Computed values

When wurtzite CdS in P6₃mc, #186 is calculated with r²SCAN + SOC, the undoped carriers of each sign (900 K) is 1.4e+15 per cm³.